DFT results

compound & space group & theory & result \\
\hline
Ti2MoGa & Fm-3m & r2SCAN meta-GGA & density 6.97 g/cm³; cohesive energy 4.84 eV/atom; states at Fermi level 0.65 per eV per atom \\
Sc$_{2}$Br$_{3}$Cl$_{3}$ & R3 & r²SCAN+D4 & density 3.18 g/cm³; energy above competing phases 4 meV/atom \\